First-principles data

r²SCAN+rVV10 run on tetragonal TiNbN2 (P4/mmm, tetragonal) finished: bulk modulus B = 317 GPa